Computed values

HSEsol run on CuSn2 (Fm-3m), (111) surface, 7.4 Å film finished: computed electronic band gap = 0.00 eV
r2SCAN+rVV10 run on Ba2GeO2Te2 (#11), neutral Ge self-interstitial (Ge(i)), 28-atom cell, from the pure elements finished: defect formation energy = 2.86 eV
optB86b-vdW run on ordered SnSi2.5Ge0.5C3 (#160), B at the C position (BC) (site 6 of 6), 5.56% B finished: electronic density of states near the Fermi level (within about 0.4 eV) = 0.089 states/eV per atom
DFT-PBEsol run on MoIr2Co (#139) finished: electronic density of states near the Fermi level (within about 0.4 eV) = 0.941 states/eV per atom, spin polarization around the Fermi energy = -12.04 %, largest on-site spin moment = 1.054 Bohr magnetons
DFT-r2SCAN run on La2NiTiO6 (#148), (11-20) face, 5.6 Å film (remark: not the ground state) finished: E_surf = 1.11 J m-2
DFT-r2SCAN run on Sc2HfNiCu2Al3 (Amm2), (010) surface, 6.0 Å film finished: E_surf = 1.90 J m-2
DFT (LDA) run on Ba2SiSeS4 (#8) (remark: doubtful: it includes the strain energy of another functional's geometry) finished: mixing energy relative to Ba2SiSe5 and Ba2SiS5 in the Cm structure = 4.624 meV/atom
DFT-PBEsol run on BaLaNO (#160), (11-20) face, 9.4 Å film finished: computed direct gap Eg,dir = 0.969 eV
DFT-PBEsol run on Ag3Cu3Sn2 (P4mm), Al substituting for Sn (next to 4 Ag and 8 Cu), 1 in 8 finished: electronic density of states near the Fermi level (within about 0.4 eV) = 0.271 states/eV per atom
DFT-PBEsol run on ordered ZrNi2In0.5Ga0.5 (#164) finished: mean atomic volume = 14.9 Å³/atom
TPSSh run on Li2Ba2BiSb (Imma) finished: computed electronic band gap = 0.69 eV
DFT (LDA) run on GaSb (#136), (001) face, 8.7 Å film (remark: doubtful: it includes the strain energy of another functional's geometry) finished: E_surf = 0.54 J m-2
r2SCAN+SOC run on Pd5AuIn6 (#10), neutral Au-on-Pd antisite defect (AuPd) (site 1 of 3), 24-atom cell (remark: doubtful) finished: electronic density of states near the Fermi level (within about 0.4 eV) = 0.297 states/eV per atom
DFT-HSE06 run on BaCdOS, (11-20)-cut slab, about 8 Å thick (on the ordered crystal's own axes), with Pb for the outermost Ba finished: computed direct gap Eg,dir = 3.500 eV
DFT-HSE06 run on MoPt3Ni3 (P63/m), (0001) surface, 6.4 Å film (remark: doubtful: it includes the strain energy of another functional's geometry) finished: E_surf = 1.90 J m-2
DFT-PBEsol run on Au5Ag2 (#15), (001) face, 7.5 Å film finished: E_vac − EF = 4.81 eV
DFT-r2SCAN run on Pd5Au (#12), neutral vacancy on the Pd sublattice (VPd) (site 3 of 3), 36-atom cell, Au-rich finished: defect formation energy = 1.09 eV
DFT-HSE06 run on Zr8N2O (#12), (010) face, 7.6 Å film finished: computed electronic band gap = 0.00 eV
HSEsol run on V2Pt3 (#139), (110) face, 3.8 Å film (remark: doubtful: it includes the strain energy of another functional's geometry) finished: E_surf = 2.87 J m-2
MACE-MPA-0 (machine-learned potential) run on MgHf2O5 (Cmcm), (010) surface, 10.3 Å film finished: E_surf = 1.54 J m-2
SOGGA run on Sc8Ru6CoRh (Cmmm) (remark: doubtful: it includes the strain energy of another functional's geometry) finished: ΔEf = -0.49 eV atom⁻¹
DFT-r2SCAN run on Co8Ni (#139), neutral Ni-on-Co antisite defect (NiCo) (next to 10 Co and 2 Ni), 27-atom cell finished: electronic density of states near the Fermi level (within about 0.4 eV) = 0.858 states/eV per atom, spin polarization around the Fermi energy = -67.74 %, net spin magnetization integrated over the cell = 45.92 Bohr magnetons, largest on-site spin moment = 1.966 Bohr magnetons
DFT-HSE06 run on WCoPt2 (#139), (100) face, 7.5 Å film finished: computed electronic band gap = 0.00 eV
DFT-r2SCAN run on KFeMo2O8 (#164), (10-10) face, 9.8 Å film (remark: doubtful: two programs disagree under PBEsol) finished: net spin moment = 0.42 μB per atom
DFT (LDA) run on SrCO3 (#11) (remark: doubtful: it includes the strain energy of another functional's geometry) finished: ΔEf = -2.56 eV atom⁻¹ [experiment: SrCO3 (strontianite, Pnma): formation enthalpy = -1218.7 kJ/mol (298 K)]
r2SCAN+D3(BJ) run on C6NH6Br3 (#11) finished: a-axis lattice constant = 8.306 Å, b-axis length = 6.500 Å, unit cell dimension c = 8.471 Å, β angle of the conventional unit cell = 106.7 degrees
r2SCAN+D3(BJ) run on Ba2CuTeO6 (I4/mmm), Se substituting for Te, 1 in 4 finished: substitutional energy = 2.66 eV
DFT-PBEsol run on TiMnRuSi (F-43m), neutral Ru-on-Ti antisite, 32-atom cell, from the pure elements finished: defect formation energy = 2.12 eV
PBEsol+SOC run on KCrO2 (#194), neutral vacancy on the Cr sublattice (VCr), 32-atom cell (remark: not the ground state) finished: net spin magnetization integrated over the cell = 18 Bohr magnetons, largest on-site spin moment = 2.774 Bohr magnetons, largest orbital moment magnitude on any atom = 0.035 Bohr magnetons
DFT-HSE06 run on L12 NbRu3 (#221), (311) face, 7.0 Å film finished: computed electronic band gap = 0.00 eV [experiment: bulk NbRu3 (phase not stated): band gap = 0 eV (a metal, no gap)]
rVV10 run on Bi2In2Sb2Te9 (#8) finished: ΔEf = -0.19 eV atom⁻¹
DFT-HSE06 run on Mg6ZnAl (#156), neutral Mg-on-Zn antisite defect (MgZn), 72-atom cell finished: electronic density of states near the Fermi level (within about 0.4 eV) = 0.347 states/eV per atom